DFT results

compound, symmetry, theory, remark, magnetic moment [μB per atom]
GeMoO4, C2/m, DFT (PBEsol), -, 0.00
SnIn3O6, R3, DFT (r2SCAN), -, 0.00
Er2MgIr3, P4/mmm, DFT (r2SCAN), 4f moments left out, 0.00
Ir2CoNb2, Cmmm, DFT (r2SCAN), -, 0.00
weberite-type Ca2Sb2O7, -, DFT (r2SCAN), -, 0.00
Y6C2N, C2/m, r²SCAN+rVV10, -, 0.11
Bi3Sc6Sr, P4mm, DFT (r2SCAN), the magnetic order is undecided, 0.00
TaHfC2, Fd-3m, DFT (r2SCAN), -, 0.00
CoTa8Si3, Cmme, DFT (r2SCAN), -, 0.00
In2BrCl, Amm2, r²SCAN+rVV10, -, 0.00
SnNb4Ta2C2P3, P-6m2, DFT (r2SCAN), -, 0.00
K2Rb2Ge9, I4mm, r²SCANh, -, 0.00